{"formula": "ion-pair production in the gas phase (e + C2H5I → C2H5⁺ + I⁻ + e)", "case": "parent molecule: iodoethane", "xc": "CCSD(T)//ωB97X-D3(BJ)", "remark": "not checked against measurements", "minimum energy thermochemically required for the reaction at 0 K [eV]": 7.46}
{"formula": "surface-hydroxylated m-ZrO2(-111) (4.5 OH_br/nm²)", "case": "surface Zr atom (bonded to 6 O, and to O of the adsorbate; 1.3 Å below the adsorbate-free surface's top heavy atom) beside the adsorbed product of the step O-Zr(NMe2)3* + H2O → O-Zr(NMe2)2(OH)* + HNMe2 (earlier: Zr(NMe2)4 binds at O-H and loses NMe2 as HNMe2), coverage 0.75 × 10¹⁴ cm⁻²", "xc": "r2SCAN ΔSCF on r2SCAN+rVV10 geometries", "remark": "its lab check passed, but had no case like this; the product may have lower forms; less sure for a transition metal in a compound", "EB(Zr 3d5/2) − EB(substrate Zr 3d5/2) [eV]": 0.28, "Zr 3d5/2 XPS shift due to initial-state effects, measured from the substrate's own peak [eV]": 0.18, "final-state relaxation term in BE(Zr 3d5/2) − BE(substrate Zr 3d5/2) [eV]": 0.10}
{"formula": "SiCl on Si-precovered Rh(211) (23.4 Si/nm²)", "case": "supercell area of 1.07 nm²", "xc": "RPBE//rev-vdW-DF2", "remark": "the same calculation in rev-vdW-DF2 missed its lab check on clean surfaces; the surface itself rearranges; the layer rearranges into a lower form than its reference; an adsorbed state may be short-lived", "formation energy relative to SiH4(g), HCl(g) and H2(g) [eV]": 2.29, "change in E_ads with respect to the pristine surface (positive = less strongly bound) [eV]": 5.27}
{"formula": "homogeneous gas reaction SiHCl3 + CH3 → SiCl3 + CH4 (abstraction route)", "xc": "transition-state theory with Eckart tunneling on r2SCAN-D4//ωB97X-D3(BJ)", "base-10 logarithm of the limiting high-pressure rate constant k∞ in cm³ molecule⁻¹ s⁻¹ at 100 °C": -13.9, "base-10 logarithm of the limiting high-pressure rate constant k∞ in cm³ molecule⁻¹ s⁻¹ at 200 °C": -13.6, "base-10 logarithm of the limiting high-pressure rate constant k∞ in cm³ molecule⁻¹ s⁻¹ at 300 °C": -13.4, "base-10 logarithm of the limiting high-pressure rate constant k∞ in cm³ molecule⁻¹ s⁻¹ at 400 °C": -13.2}
{"formula": "rutile germania", "sg": "P42/mnm", "case": "substitutional nitrogen on the oxygen site, charge 0, spin 1/2, about C2v symmetry, nucleus: Ge with 5 O at 1.86 to 1.92 Å and 1 N at 1.91 Å, 1.91 Å from the atom with the most spin, mean of 2 alike", "xc": "HSE", "remark": "the isotropic part lacks core polarization", "⁷³Ge Fermi contact hyperfine interaction [MHz]": 19.3, "anisotropic ⁷³Ge hyperfine coupling constant b (A∥ = a + 2b) [MHz]": 0.49}
{"formula": "an isolated pair of neutral Cs atoms", "case": "lowest electronic state found, head-on collision, by centre-of-mass energy", "xc": "scalar-relativistic PBE0", "remark": "not checked against measurements", "minimum approach distance at an energy of 1 eV [Å]": 2.968, "minimum approach distance at an energy of 3 eV [Å]": 2.575, "minimum approach distance at an energy of 10 eV [Å]": 2.162, "minimum approach distance at an energy of 30 eV [Å]": 1.794, "minimum approach distance at an energy of 100 eV [Å]": 1.392, "minimum approach distance at an energy of 300 eV [Å]": 1.051}
{"formula": "hydrolytic Si–N scission by liquid H2O in a Si(OH)3-NH2 cluster representing silicon nitride", "case": "no further explicit waters, etchant at 1 mol/L, associative path", "xc": "r2SCAN-D4/SMD//B3LYP-D4", "remark": "this method missed its lab check", "Gibbs free energy of the reactant complex relative to the separated reactants at 25 °C [kJ mol⁻¹]": 4.2, "ΔG_TS1 referenced to the separate reactants (Si–O bond making and H transfer, T = 25 °C) [kJ mol⁻¹]": 77.0, "ΔGIM relative to the sum of the isolated reactants (adduct intermediate, T = 25 °C) [kJ mol⁻¹]": -16.7, "G_rel(TS2) at 25 °C (Si–N bond rupture, isolated reactants = 0) [kJ mol⁻¹]": -5.0, "Gibbs free energy change from the separated reactants to the product complex at 25 °C [kJ mol⁻¹]": -49.3}
{"formula": "non-crystalline In–Ga–Zn oxide with [In]:[Ga]:[Zn] = 2:1:2", "case": "14 Ga atoms, non-defective cell, melt-quench realization 1", "xc": "LAK on r2SCAN geometries", "remark": "such values missed their lab check; a learned potential made the glass", "mean absolute ⁷¹Ga NQCC (C_Q) over all Ga nuclei [MHz]": 15.6, "mean absolute ⁷¹Ga C_Q of the 9 GaO4 sites [MHz]": 14.9, "mean absolute ⁷¹Ga C_Q of the 5 GaO5 sites [MHz]": 16.9}
{"formula": "the reaction SiH2Cl* → SiH2* + Cl* on Si-terminated Mo5Si3(110)", "xc": "r2SCAN+rVV10//rev-vdW-DF2", "remark": "the same calculation in rev-vdW-DF2 missed its lab check", "activation barrier relative to the adsorbed reactant [eV]": 1.02}
{"formula": "C2H4 on am-InGaZnO4 with a surface OH concentration of 6.9×10¹⁴ cm⁻²", "case": "adsorbed as the whole molecule, 0.86 per square nanometre", "xc": "r2SCAN+rVV10", "remark": "one small patch, and a learned potential made the glass; the surface is metastable, as it has a lower form; a bond of the surface opens", "distortion energy of the surface on adsorption [eV]": 2.60, "distortion energy of the adsorbate, E_dist,ads [eV]": 2.66, "interaction energy between the deformed adsorbate and the deformed surface [eV]": -6.06, "nonlocal dispersion contribution to the adsorption energy [eV]": -0.26, "ΔZPE_ads [eV]": 0.14, "highest-frequency harmonic mode of the adsorbate [cm-1]": 3084}
{"formula": "gaseous AsMe", "xc": "PBE0-D3(BJ)", "permanent dipole moment [D]": 1.08, "HOMO level [eV]": -6.33, "theoretical HOMO–LUMO gap [eV]": 4.00, "E_ZPE [kJ mol⁻¹]": 93.2, "S⦵(298 K) [J/(mol K)]": 256, "strongest IR band position (harmonic) [cm-1]": 587}
{"formula": "chlorine-terminated Si(001)-2×1 surface with SB steps in the rebonded configuration", "case": "reaction H2(g) + Cl* → H* + HCl(g) (exchange with a surface group; the two bonds swap partners) at a surface Si atom that is rebonded to a step, 4.73 nm² supercell", "xc": "HSE06-D3(BJ)//r2SCAN+rVV10", "remark": "not checked against measurements; includes a rearrangement after desorption", "overall activation energy, largest rise from any state to a later one, with desorption included [eV]": 2.00}
{"formula": "clean (0001) facet of Ru", "case": "inhibitor layer of butanal (bound by butanal → C4H7O* + ½ H2), surface cell area 1.57 nm²", "xc": "optB88-vdW//r2SCAN+rVV10", "remark": "r2SCAN+rVV10 missed its lab check on layers' densities and losses", "incremental reaction energy per molecule from 0 to 0.6 molecules per nm² [eV]": -1.27, "incremental reaction energy per molecule from 0.6 to 1.3 molecules per nm² [eV]": -1.21, "incremental reaction energy per molecule from 1.3 to 1.9 molecules per nm² [eV]": -1.35, "incremental reaction energy per molecule from 1.9 to 2.5 molecules per nm² [eV]": -1.19, "incremental reaction energy per molecule from 2.5 to 3.2 molecules per nm² [eV]": -0.98, "incremental reaction energy per molecule from 3.2 to 3.8 molecules per nm² [eV]": -0.97}
{"formula": "ferroelectric o-phase (Pca21) Hf0.5Zr0.5O2 (001) layer between two grounded W (110) contacts", "case": "8 cation planes thick, ordered alloy, bcc W strained to fit the film, abrupt single-domain model, polarization counted from cubic fluorite, with 1/2 O removed and 1/2 N added for each outermost cation at its top interface", "xc": "PBEsol with a finer k-mesh on r2SCAN+rVV10 geometries", "remark": "not checked against measurements", "energy asymmetry between the polar states, E(Pup) − E(P_down) [J/m2]": 0.04}
{"formula": "amorphous HfO2 with 6.7 OH per nm²", "case": "inhibitor layer of diethyl sulfide (bound by Et2S → Et2S*), 1.19 nm² cell, 0.8 molecules per nm²", "xc": "r2SCAN+rVV10", "remark": "one patch of a glass that a learned potential made; this layer may not form", "van der Waals footprint of the molecules as a fraction of the surface area": 0.28, "maximum gap diameter, d_max [Å]": 7.8, "mean z_top of the molecules above the surface [Å]": 1.8}
{"formula": "bare Mo(110)", "case": "O atom (in OH; bonded to H, and to 3 Mo of the surface) of reacted H2O (split into OH (on Mo) and H (on Mo)), coverage 0.89 per nm²", "xc": "RPBE ΔSCF on r2SCAN+rVV10 geometries", "remark": "other products may be lower", "BE(O 1s) relative to the Fermi edge with single-line experimental calibration [eV]": 532.35}
{"formula": "adsorption structure of SiH4 on bare, non-hydroxylated β-Si3N4(0001)", "case": "coverage 0.67 per nm², reacted: split into SiH3 (on N and Si) and H (on Si), 1 Si-H bond opened", "xc": "RPBE-D3//r2SCAN+rVV10", "remark": "not checked against measurements; the surface is metastable, as it has a lower form; other products may be lower", "energy change on reactive adsorption of the gas-phase molecule (negative if exothermic) [eV]": -3.49}
{"formula": "few-layer WS2 (N = 4, stacking order AbA BcB AbA BcB)", "case": "stacking listed bottom to top, anions in uppercase, under an out-of-plane electric field D/ε0, positive pointing up, fixed atomic positions, step = top minus bottom vacuum potential, excluding the drop of the applied field itself", "xc": "r2SCAN+rVV10", "remark": "not checked against measurements", "electrostatic potential jump at a displacement field of 2 V/nm [mV]": 4029.8}
{"formula": "amorphous SiO2 surface bearing 4.1 OH groups per nm²", "case": "reaction [C2H3O2]* + Hf(NMe2)4 → NMe2* + [C2H3O2]Hf(NMe2)3 (Hf(NMe2)4 = tetrakis(dimethylamido)hafnium) at a full inhibitor layer of acetic acid (bound by AcOH + OH* → C2H3O2* + H2O; 3.4 per nm²), at a gas pressure of 10 Pa, in a 1.45 nm² simulation cell", "xc": "transition-state theory on r2SCAN+rVV10", "remark": "not checked against measurements; from a constrained structure, not a true saddle; one patch of a glass that a learned potential made; the slab has a lower form; with estimated vibrations", "Arrhenius activation energy of the surface reaction starting from the adsorbed state at 250 °C [eV]": 0.16, "base-10 logarithm of the Arrhenius A factor for reaction from the adsorbed precursor state in s⁻¹ at 250 °C": 13.1, "log10(k/s⁻¹) from the adsorbed state at 250 °C": 11.5, "log10 of the back-reaction rate constant in s⁻¹ at 250 °C": 4.9, "log10 of the reaction probability at 250 °C": -1.4}
{"formula": "benzaldehyde adsorbed on amorphous Al2O3 with 7.2 OH per nm²", "case": "coverage 0.90 per nm², intact", "xc": "HSE06-D3//r2SCAN+rVV10", "remark": "not checked against measurements; one small patch, and a learned potential made the glass; the surface is metastable, as it has a lower form", "adsorption energy, defined as E(adsorbate/surface) − E(surface) − E(free adsorbate) [eV]": -1.21}
{"formula": "aqueous reaction HF + H10Si5 (SMILES [SiH2]1[SiH2][SiH2][SiH2][SiH2]1) → SiH2F(SiH2SiH2SiH2SiH3)", "case": "1 M undissociated species in pure water, implicit solvent only", "xc": "LC-ωPBE-D3(BJ)/SMD//B3LYP-D4", "remark": "checked against only a few measurements; the continuum hydrates HF too weakly", "ΔrG(25 °C) [kJ mol⁻¹]": -72.8}
{"formula": "Al(C2H5)(CH3)(ads) → Al(C2H5)(ads) + CH3(ads) on Al3Ti(110) with Al termination", "xc": "harmonic transition-state theory on r2SCAN+rVV10//rev-vdW-DF2", "remark": "the same calculation in rev-vdW-DF2 missed its lab check on barriers; no saddle, as the path falls straight to the products", "log10(k1/s⁻¹), forward step, T = 200 °C": 11.9, "log10(k1/s⁻¹), forward step, T = 300 °C": 12.0, "log10(k1/s⁻¹), forward step, T = 400 °C": 12.0, "log10 of the backward rate constant in site⁻¹ s⁻¹ at 300 °C and unit coverages": 12.0}
{"formula": "gaseous Nb(SH)2", "case": "name: bis(sulfanyl)niobium", "xc": "CCSD(T)//ωB97X-D3(BJ)", "remark": "not checked against measurements", "vertical IE [eV]": 7.78, "adiabatic ionization energy [eV]": 7.33, "VEA [eV]": 1.25}
{"formula": "atomic Ni adsorbed on Ni-terminated δ-Ni2Si(100) (axes b < a < c)", "xc": "optB88-vdW//rev-vdW-DF2", "remark": "the same calculation in rev-vdW-DF2 missed its lab check", "ΔEf (reference: Ni(s)) [eV]": 0.02}